Computed values

Calculations on scandium incorporated on the carbon sublattice ($\mathrm{Sc_{C}}$) in β-silicon carbide (q = +3, Sc relaxed into a vacancy–Sc_i-like complex, phonon–electron scattering omitted, n$_{def}$ = 1 × 10^20 cm^-3) with PBEsol (partly with r2SCAN force constants) + T-matrix and Boltzmann transport (remark: the same calculation in r2SCAN missed its lab check on dopants that give free carriers; the defect's scattering is probably a little low; from a small supercell, whose images affect the defect strongly) yield a LTC at 300 K with the defect modelled solely by changes in interatomic force constants of 168 W/m-K.